Calculated properties

| crystal | space group | case | method | quadrupole coupling eQVzz/h of ¹¹B [MHz] | net spin on the atom (in its Voronoi cell) [electrons] |
|---|---|---|---|---|---|
| cubic boron nitride | F-43m | chromium-for-boron substitution, charge 0, spin 3/2, about C2v symmetry, nucleus: B with 4 N at 1.53 to 1.59 Å, 2.55 Å from the atom with the most spin, mean of 4 alike | r²SCAN on HSE06 geometries | 0.36 | 0.011 |